compound  system  theory  remark  result
clean m-HfO₂(1̄11)  Cl atom (in Cl3Ge; bonded to Ge, and to Hf of the surface; one of 2 alike) of reacted GeCl4 (split into Cl3Ge (on Hf and O) and Cl (on Hf)), adsorbed at an areal density of 0.76/nm²  r²SCAN ΔSCF on r²SCAN+rVV10 geometries  its lab check passed, but had no case like this; other products may be lower  core-level Cl 2p3/2 binding energy (from the vacuum level of the adsorbate-free surface, calibrated to one measured line) 205.56 eV
alpha-Al₂O₃  C_O–Si_Al, charge +2, spin 1/2, about C1 symmetry, nucleus: Si with 5 O at 1.78 to 1.92 Å and 1 C at 1.87 Å, part of the defect, 1.87 Å from the atom with the most spin  HSE06  -  net spin on the atom (in its Voronoi cell) -0.002 electrons; net s spin on the atom (in its PAW sphere) -0.005 electrons; net p spin on the atom (in its PAW sphere) -0.007 electrons; net d spin on the atom (in its PAW sphere) 0.002 electrons
gas-phase ion-pair formation e⁻ + Ru(vtms)(CO)3 → Ru(CO)3⁻ + SiMe3(vinyl)⁺ + e⁻  vtms: vinyltrimethylsilane  B2GP-PLYP-D3(BJ)//ωB97X-D3(BJ)  not checked against measurements  thermochemical threshold energy at 0 K 9.00 eV
interstitially incorporated W in amorphous Zr₂Al₂O₇  q = +3 e, Fermi level in mid-gap, arithmetic mean over the global-minimum sites of the cells  PBEsol on r²SCAN geometries  not checked against measurements; a learned potential made the glass  solution energy (against bulk W) 2.00 eV; solution energy (against a free W atom) -7.15 eV
amorphous Ga₂O₃  Ga atom (bonded to 4 O; 3.27 Å from the defect) at an O vacancy holding one H (charge -1; as H on metal; the missing O was bonded to 3 Ga; nearest metals Ga at 1.7 Å, Ga at 1.9 Å, Ga at 2.1 Å, Ga at 3.1 Å and Ga at 3.3 Å)  LAK on r²SCAN geometries  such values missed their lab check; a learned potential made the glass; metals trap two of the electrons; includes a lasting rearrangement of the glass; the sign means little, as η is near 1  quadrupole coupling C_Q of ⁷¹Ga 16.6 MHz
bare GeO₂ rutile (110)  etch step *Ge + *OH + HCl(g) → *Ge-Cl + H2O(g) (HCl turning OH into H2O; once the site has reacted with 1 HCl), supercell cross-section 1.07 nm²  transition-state theory on HSE06-D3(BJ)//r²SCAN+rVV10  not checked against measurements; sensitive to the slab's thickness; the products lie above the transition state  log10 of the rate of crossing the barrier in s⁻¹ (from the gas at 1 Torr, per free site, 600 °C) 4.6; log10 of the rate constant of crossing the barrier in s⁻¹ (from the adsorbed state, 25 °C) 10.9; log10 of the rate constant of crossing the barrier in s⁻¹ (from the adsorbed state, 250 °C) 11.4; log10 of the rate constant of crossing the barrier in s⁻¹ (from the adsorbed state, 600 °C) 11.6
a-InGaZnO (In:Ga:Zn = 2:1:2)  Zn atom (bonded to 4 O; 3.90 Å from the defect) at an O vacancy (charge 0; the missing O was bonded to 2 In and 1 Zn; nearest metals In at 1.9 Å, Zn at 2.3 Å, Zn at 2.6 Å, In at 2.7 Å and Zn at 3.2 Å)  HSE06 on r²SCAN geometries  such values missed their lab check; a learned potential made the glass; it may ionize in a larger cell  quadrupole coupling C_Q of ⁶⁷Zn 27.9 MHz
a-InGaZnO (In:Ga:Zn = 1:3:2)  O atom (of a hydroxyl; neighbours Zn at 1.91 Å (which has 4 O), Zn at 2.01 Å (4 O), Zn at 2.09 Å (5 O); H at 0.993 Å; 0.99 Å from the defect) at interstitial H (charge +1; as a hydroxyl; nearest metals Ga at 2.3 Å, Zn at 2.4 Å, Zn at 2.4 Å, Ga at 2.7 Å and Zn at 2.7 Å), broadened by 1 eV, energy scale aligned to the experimental peak of ZnO  r²SCAN with half a core hole  not checked against measurements; a learned potential made the glass  peak cross-section of the O K-edge absorption (1st of 3 peaks) 0.83 Mb; peak cross-section of the O K-edge absorption (2nd of 3 peaks) 1.69 Mb; peak cross-section of the O K-edge absorption (3rd of 3 peaks) 0.47 Mb